rev-vdW-DF2 gives Ge3Bi2Te6 (R3m) (+1% isotropic strain within the (0001) plane) a density of states within about 0.4 eV of the Fermi energy of 0.240 states/eV per atom.